First-principles data

When an extra F atom in amorphous Ru70Ta30 (in one cell, at the highest saddle of the easiest endless path, with nearby atoms Ru 2.10, Ru 2.19, Ru 2.40, Ta 2.45, Ta 2.46, Ru 2.54 Å away, without zero-point energy) is calculated with PBEsol on rescaled r2SCAN geometries (remark: not checked against measurements; for H in metallic glasses such barriers are mostly above the measured ones; a learned potential made the glass), the permeation activation energy E_P per atom with respect to F₂ gas is 0.31 eV.

We ran RPBE on rescaled r2SCAN geometries on one nitrogen atom introduced into the amorphous W₄N structure (single cell, bottleneck of the minimum-barrier percolating pathway, d(W) = 1.91, 1.96, 2.03, 2.17 Å, no zero-point correction) (remark: not checked against measurements; the glass itself settled at a saddle, which makes this unsure; exchange with the host's own atoms wasn't searched, and may be easier; for H in metallic glasses such barriers are mostly above the measured ones; a learned potential made the glass) and found that its permeation activation energy E_P per atom with respect to N₂ gas is 1.52 eV.

We ran r²SCAN on one boron atom introduced into the amorphous Ti₃₅Si₂₂N₄₃ structure (in one cell, at the highest saddle of the easiest endless path, with nearby atoms N 1.90, Si 1.96, Ti 2.03, Si 2.09, Ti 2.16, Ti 2.24 Å away, without zero-point energy) (remark: not checked against measurements; for H in metallic glasses such barriers are mostly above the measured ones; a learned potential made the glass) and found that its activation energy of permeation per B atom, w.r.t. α-rhombohedral B is 2.30 eV.

We ran PBEsol on rescaled r2SCAN geometries on one nitrogen atom introduced into the amorphous Ru₃₇Ta₃₇N₂₆ structure (in one cell, at the highest saddle of the easiest endless path, with nearby atoms Ta 2.00, Ru 2.08, Ru 2.08, Ta 2.32, Ta 2.35 Å away, without zero-point energy) (remark: not checked against measurements; exchange with the host's own atoms wasn't searched, and may be easier; for H in metallic glasses such barriers are mostly above the measured ones; a learned potential made the glass) and found that its permeation activation energy E_P per atom with respect to N₂ gas is 0.64 eV and its diffusion activation energy is 2.07 eV.

We ran PBEsol on rescaled r2SCAN geometries on an extra Ar atom in amorphous MoN (mean over cells, without zero-point energy) (remark: not checked against measurements; a saddle's energy may be too low, if the glass itself settled; leaves out a cell with no converged saddle; for H in metallic glasses such barriers are mostly above the measured ones; a learned potential made the glass) and found that its permeation activation energy per atom relative to Ar gas is 7.47 eV.

We ran RPBE on rescaled r2SCAN geometries on one oxygen atom introduced into the amorphous Cu₅₀Zr₅₀ structure (in one cell, at the highest saddle of the easiest endless path, with nearby atoms Zr 2.04, Zr 2.05, Zr 2.06, Cu 2.07 Å away, without zero-point energy) (remark: not checked against measurements; for H in metallic glasses such barriers are mostly above the measured ones; a learned potential made the glass) and found that its E_a per atom for permeation from triplet O₂(g) is -3.27 eV and its diffusion activation energy is 1.68 eV.